At the r²SCAN+rVV10 with HSE06 band edges level, an interstitial Ru atom (Ru(i)) in 3R-moly disulfide in R3m (remark: a lower state may be missing; a charge may not be stable) shows a zero phonon line (electron capture at charge +1) of 0.83 eV, a relaxation energy (electron capture at charge +1) of 0.08 eV and an emission width at 300 K (electron capture at charge +1) of 0.15 eV.

According to DD-RSH-CAM, interstitial Ta in HfZrO4 in Cmmm (remark: a lower state may be missing; an unsure finite-size correction; a charge may not be stable; this method missed its lab check on levels) has a zero phonon line (hole capture at charge +4) of 4.05 eV, a relaxation energy (hole capture at charge +4) of 1.28 eV, a mean phonon energy (hole capture at charge +4) of 77 meV, a lower bound on the Huang Rhys factor (hole capture at charge +4) of 16.6, a classical barrier to nonradiative capture (hole capture at charge +4) of 1.50 eV and an emission peak if radiative (hole capture at charge +4) of 2.77 eV.